amorphous As2Se3, one Ar atom by rev-vdW-DF2 on r²SCAN+rVV10 geometries (remark: not checked against measurements; a learned potential made the glass) → E(host + gas) − E(host) − E(free gas) at the most stable site (median of 5 cells) -0.03 eV